Calculated properties

AlGaInSb3 (No. 3), Ti_In, 1 out of 4 by DFT (PBEsol) => net spin moment of the cell 1 μB, largest spin moment on one atom 0.804 μB
Al2Ga5P7 (No. 160), neutral Li_i, supercell size: 42 atoms by DFT (PBEsol) (remark: doubtful) => net spin moment of the cell 0.001 μB, largest spin moment on one atom 0.000 μB